Compound & Symmetry & System & Functional & Remark & Result \\
\hline
Sr interstitial in a-Si$_3$N$_4$ & - & defect charge +2, E$_F$ at mid-gap, mean over cells (lowest-energy site in each) & HSE06 on r2SCAN geometries & not checked against measurements; a learned potential made the glass; the guest binds to a flaw of the glass in some cells & solution energy relative to a free strontium atom -2.93 eV \\
single N-for-O substitution in a low-density model of amorphous InGaZnO$_4$ at 5.24 g/cm³ & - & oxygen position formerly bound to gallium (1.91 Å), zinc (1.95 Å) and indium (2.17 Å) & DFT-r2SCAN & a learned potential made the glass; not checked against measurements, and a related check on crystals missed; a single hole may be bound too weakly; one site in one model; the holes would rather be in the valence band & effective correlation energy U_eff 0.98 eV \\
aqueous [RhCl5(H2O)]²⁻ & - & octahedral, singlet & ωB97M-V/SMD//B3LYP-D4 with no outer waters & - & lowest Rh–Cl Wiberg bond index 0.44; largest Rh–Cl Wiberg bond order 0.56; Wiberg bond index between rhodium and the aqua ligand 0.24 \\
amorphous mixed oxide of indium, gallium and zinc in the atomic proportions 1:3:6 & - & O atom (bonded to 4 Zn; 2.86 Å from the defect) at an O vacancy holding one H (charge +1; as H on metal; the missing O was bonded to 2 Ga and 2 Zn; nearest metals Ga at 1.8 Å, Ga at 2.3 Å, Zn at 2.3 Å, Zn at 2.5 Å and Zn at 3.2 Å) & HSE06 on r2SCAN geometries & such values missed their lab check; a learned potential made the glass & ¹⁷O C_Q 2.85 MHz \\
one extra Li atom in phosphosilicate glass whose P:Si atomic ratio is 1:8 & - & in the +1 charge state, mean over the most stable site of each cell & DFT-r2SCAN & the glass is a bond-switching model & QTAIM charge of Li 0.93 e; M$_{tot}$ 0 μB \\
α-cristobalite SiO2(101) with 4.9 single silanols per nm² & - & surface O atom (bonded to Si, and to In of the adsorbate; 0.3 Å below the adsorbate-free surface's top heavy atom) beside the adsorbed product of the step O-InMe2* + H2O → O-InMe(OH)* + CH4 (earlier: InMe3 binds at O-H and loses Me as CH4), coverage 0.61 per nm² & r2SCAN+rVV10 & the product may have lower forms & internuclear distance of the oxygen-silicon bond 1.58 Å; length of the O-In bond to the adsorbed species 2.01 Å \\
dissociation of adsorbed CHCHCHCHCHO into adsorbed CHCHCCHCHO and H on Ru(0001) & - & - & harmonic transition-state theory on rev-vdW-DF2 & this method missed its lab check on barriers & decadic logarithm of the forward rate coefficient in s⁻¹ at 200 °C 11.8; decadic logarithm of the forward rate coefficient in s⁻¹ at 300 °C 12.0; decadic logarithm of the forward rate coefficient in s⁻¹ at 400 °C 12.2; log10 k$_b$ (s⁻¹ per site, unit coverages) at 300 °C 8.2 \\
baddeleyite-type HfO$_2$ & - & titanium at an interstitial site & G0W0 from r2SCAN + r2SCAN relaxation energies & a lower state may be missing; less sure for a partly filled d or f shell; the host's gap may be too narrow; not converged with the cell's size; not checked against measurements & (+1/+2) double donor level above the valence band 4.23 eV; (0/+1) donor level above the valence band 4.95 eV; (-1/0) acceptor level above the valence band 5.24 eV; (-2/-1) double acceptor level above the valence band 5.66 eV \\
tetragonal SrTiO$_3$ & I4/mcm, no. 140 & complex formed by an oxygen-site vacancy and a strontium-site vacancy, charge 0, on the O site with 2 Ti at 1.96 Å and 4 Sr at 2.67 to 2.85 Å, atom: Sr with 11 O at 2.60 to 2.92 Å, 2.8 Å from the defect & HSE06 ΔSCF on r2SCAN geometries & such values missed their lab check, which had only other elements & ΔE$_B$(Sr 3d) relative to the perfect crystal -0.09 eV \\
gaseous HfCl3(OH)⁺ & - & doublet, cation of: trichloro(hydroxo)hafnium & ωB97X-D3(BJ) & - & most positive spin population of an individual chlorine atom from Hirshfeld analysis 0.50; sum of Hirshfeld spin populations on O and H of the hydroxo ligand 0.00 \\
layered hexagonal (flat-constrained) Ga$_{0.75}$Sc$_{0.25}$N anion-doped with O on 12.5% of anion sites and charge-compensated by vacancies on 4.17% of cation sites & - & zero stress, one Ga$_{34}$Sc$_{12}$N$_{42}$O$_6$ special quasirandom structure (SQS) & DFT-r2SCAN & not checked against measurements & energy relative to the wurtzite phase 247.6 meV per formula unit \\
GaN & - & sodium substituting for gallium, charge 0, spin 1, about Cs symmetry, nucleus: Ga with 4 N at 1.89 to 1.98 Å, 4.8 Å from the atom with the most spin, mean of 3 alike & DD-PBE0 on HSE06 geometries & the isotropic part lacks core polarization & isotropic hf interaction constant a of ⁶⁹Ga -7.53 MHz; axial hyperfine coupling constant b of ⁶⁹Ga (with A∥ = a + 2b) 0.43 MHz \\
cubic CoSi$_2$ & Fm-3m, no. 225 & randomly located carbon interstitial defects (C_i), c = 2.9/100 per lattice site, initialized at the position found in a DFT site search & DFT-PBEsol & the interstitials may not be on their most stable site & typical nearest-neighbor distance d(C–C) 4.68 Å; typical d$_{NN}$(C→Co) 1.82 Å; typical d$_{NN}$(C→Si) 1.77 Å; typical nearest-neighbor distance d(Co–Co) 3.70 Å; typical d$_{NN}$(Co→Si) 2.27 Å; typical nearest-neighbor distance d(Si–Si) 2.60 Å \\
adlayer of Cp on Al-terminated θ-CuAl2(001) & - & simulation cell of 1.83 nm² in the surface plane & RPBE//rev-vdW-DF2 & not checked against measurements; the surface itself rearranges & mean formation energy per adsorbate at 4.4 per nm², against CH$_4$(g) and H$_2$(g) 7.07 eV; mean formation energy per adsorbate at 4.9 per nm², against CH$_4$(g) and H$_2$(g) 7.36 eV; mean formation energy per adsorbate at 5.5 per nm², against CH$_4$(g) and H$_2$(g) 7.64 eV \\
PSG with a cation fraction P/(P + Si) of 1/9 (model Si$_{32}$P$_4$O$_{74}$) & - & reaction Si-O + HBr → Si-Br + H-O of one molecule with one Si-O bond, initial adsorbate-free structure, one representative bond, r = 1.61 Å, attacked atom Si (neighbors O ×4), leaving atom O (neighbors Si ×2, bond angle 158°) & r2SCAN+rVV10 & the glass is a bond-switching model & Bader charge on the attacked Si atom 3.27 e; Bader charge on the leaving O atom -1.64 e \\
*CH$_3$C(O)O + *O → *CH$_2$C(O)O + *OH on Mo(321) & - & - & optB88-vdW//rev-vdW-DF2 & the same calculation in rev-vdW-DF2 missed its lab check & ΔE‡ from the separately adsorbed reactants 1.27 eV \\
Mo/Si-terminated tetragonal MoSi$_2$(110) surface with an adsorbed NH$_2$ layer & - & simulation cell of 1.25 nm² in the surface plane & optB88-vdW//rev-vdW-DF2 & not checked against measurements; the surface itself rearranges; at best metastable in rev-vdW-DF2 & mean formation energy per adsorbate at 15.2 per nm², against NH$_3$(g) and H$_2$(g) 0.03 eV \\
gaseous Nb(C7H7)(C5H4Me) (C7H7 has SMILES C1=CC=C[CH-]C=C1) & - & from the crystal with space group P21/c, 4 formula units per primitive cell, hypothetical packing copied from the Ta analogue & rev-vdW-DF2 & - & electric dipole moment 1.82 D; average length of the Nb–C bonds 2.351 Å \\
tetragonal (P42/nmc) ZrO2 with Ge on 3.12% of the cation sites and Ti on 3.12% of the cation sites & - & stress-free, one quasi-random Zr30GeTiO64 cell & DFT-PBEsol & not checked against measurements & smallest pseudocubic lattice constant 5.058 Å; intermediate pseudocubic lattice constant 5.063 Å; longest cell edge in the pseudocubic setting 5.179 Å \\
amorphous mixed oxide of indium, gallium and zinc in the atomic proportions 2:1:2 & - & In atom (neighbours O at 2.11, 2.18, 2.18, 2.39, 2.40 and 2.44 Å; nearest metal Zn at 3.06 Å; 2.57 Å from the defect) at an O vacancy (charge +2; the missing O was bonded to 2 In, 1 Ga and 1 Zn; nearest metals Ga at 2.1 Å, Zn at 2.4 Å, In at 2.4 Å, In at 2.6 Å and Ga at 3.2 Å) & HSE06 on r2SCAN geometries & such values missed their lab check, which had only other elements; a learned potential made the glass & C_Q(¹¹⁵In) -286 MHz; EFG tensor asymmetry 0.70 \\
hexagonal Pd$_2$Si & P-62m, no. 189 & N at a vacancy trap on the Si sublattice, the lowest of the inequivalent Si sites, N next to 1 Si and 3 Pd, host Si displaced off the lattice sites & PBEsol on rescaled r2SCAN geometries & not checked against measurements; the whole cell distorts, so it may depend much on the cell's size & binding energy of interstitial nitrogen to the vacancy excluding ZPE (positive for attraction) 0.66 eV; trapping energy of interstitial nitrogen at the vacancy (positive if trapping is favourable, including r2SCAN zero-point energy) 0.65 eV \\
Ge & - & substitutional hafnium, charge q = 0, off-site relaxation of Hf, quasi-interstitial beside the vacant site & DFT-r2SCAN & rough, as its electronic state depends on the k-points & minimum principal value of the onsite force-constant tensor Φ$_{ii}$ of the hafnium atom 9.5 eV/Å²; Hf self-force constant in the principal direction of intermediate stiffness 12.6 eV/Å²; Hf self-force constant along the stiffest principal axis 13.5 eV/Å² \\
pair of neutral Rb and Tl atoms in vacuum & - & best candidate found for the electronic ground state & scalar-relativistic r2SCAN & - & energy of the next electron configuration found above the lowest at 2.2 Å separation 0.86 eV; energy of the next electron configuration found above the lowest at 2.4 Å separation 0.61 eV; energy of the next electron configuration found above the lowest at 2.6 Å separation 0.34 eV; energy of the next electron configuration found above the lowest at 2.8 Å separation 0.08 eV; energy of the next electron configuration found above the lowest at 3 Å separation 0.14 eV \\
β-Si$_3$N$_4$ & P6$_3$/m, no. 176 & scandium substituting for silicon, minimum-energy configuration at every charge state & DD-r2SCAN & not checked against measurements & lowest diagonal component of the elastic dipole tensor in its principal axes, for charge state -1 and a Fermi level at the valence band edge (positive if it swells the crystal) 13.8 eV; middle of the three eigenvalues of the elastic dipole P, charge state q = -1, Fermi level pinned at the VBM, P > 0 for expansion 21.8 eV; maximum eigenvalue of the elastic dipole tensor P$_{ij}$ for q = -1 and E$_F$ = E$_{VBM}$ (positive = expansive) 25.4 eV \\